InHf4GeN2 (P-6m2, hexagonal), neutral vacancy on the In sublattice (V_In), 32-atom cell, from the pure elements / r2SCAN meta-GGA / formation enthalpy: 2.42 eV
MgRh2PdB (P4/mmm), neutral B-on-Pd antisite, 30-atom cell, from the pure elements / OFR2 (remark: doubtful: it includes the strain energy of another functional's geometry) / formation enthalpy: 0.24 eV
FePd5Sb (P4/mmm), neutral Sb vacancy, 28-atom cell, from the pure elements / GGA-PBEsol / formation enthalpy: 3.54 eV
Hf2CN (R3m, rhombohedral), neutral vacancy on the C sublattice (V_C), 28-atom cell, from the pure elements / GGA-PBEsol / formation enthalpy: 1.96 eV
OsCrTlO6 (P312, trigonal), neutral Cr self-interstitial (Cr_i), 27-atom cell, from the pure elements / HSE06 hybrid DFT (remark: doubtful: it includes the strain energy of another functional's geometry) / formation enthalpy: -5.91 eV
HgCd2Te3 (P3m1, trigonal), neutral vacancy on the Hg sublattice (V_Hg) (site 1 of 2), 36-atom cell, from the pure elements / HSE06 hybrid DFT (remark: doubtful: it includes the strain energy of another functional's geometry) / formation enthalpy: 2.66 eV
Cs3RbAg2P2 (Pm), neutral Rb-on-Ag antisite, 32-atom cell, from the pure elements / HSE06 hybrid DFT (remark: doubtful: it includes the strain energy of another functional's geometry) / formation enthalpy: 1.79 eV
TiNb2Cu (P4mm), neutral H interstitial, 32-atom cell, from the pure elements / GGA-PBEsol / formation enthalpy: -0.49 eV
Ga5InAs3Sb3 (Pm, monoclinic), neutral In on the As site (In_As) (site 3 of 3), 24-atom cell, from the pure elements / r2SCAN+SOC (remark: doubtful: it includes the strain energy of another functional's geometry) / formation enthalpy: 1.70 eV
Mg5Au6Ga (C2/m), neutral Ga-on-Mg antisite (next to 8 Au), 24-atom cell, from the pure elements / r2SCAN meta-GGA / formation enthalpy: 1.16 eV
Sn3RhIr2Mg3 (P-62m, hexagonal), neutral vacancy on the Sn sublattice (V_Sn), 27-atom cell, from the pure elements / GGA-PBEsol (remark: doubtful) / formation enthalpy: 2.33 eV
GaAu5Sc6 (C2/m, monoclinic), neutral interstitial N atom (N_i), 36-atom cell, from the pure elements / GAM (remark: doubtful: it includes the strain energy of another functional's geometry) / formation enthalpy: 0.11 eV
ordered Mg0.625Zn0.375O (P2/m, monoclinic), neutral vacancy on the O sublattice (V_O) (site 2 of 4), 32-atom cell, from the pure elements / MS0 (remark: doubtful: it includes the strain energy of another functional's geometry) / formation enthalpy: 5.44 eV
MoVF6 (R-3, rhombohedral), neutral vacancy on the Mo sublattice (v_Mo), 32-atom cell, from the pure elements / GGA-PBEsol (remark: doubtful: two programs disagree under PBEsol) / formation enthalpy: 0.42 eV
Zr3ZnIn2 (P4/mmm), neutral O interstitial, 24-atom cell, from the pure elements / r2SCAN meta-GGA / formation enthalpy: -3.61 eV
HgB2SnO6 (R-3, rhombohedral), neutral vacancy on the B sublattice (V_B), 40-atom cell, from the pure elements / GGA-PBEsol / formation enthalpy: 10.46 eV